| crystal | symmetry | case | theory | distance from the dopant's acceptor transition level to the nearer of the VBM and CBM [eV] |
|---|---|---|---|---|
| BiAsO3 | P21/c | Ge on As's site | derived from HSE06, and from the study of a defect (r²SCAN+rVV10, against HSE06's band edges, with one trapped carrier's self-interaction removed) | 1.29 |